Computed values

orthorhombic SrCd6Zn2Ag2 (space group Amm2)
functional: MS-B86bl
remark: doubtful
energy of mixing from SrCd6Zn4 and SrCd6Ag4 in the P-6m2 structure: 2.607 meV/atom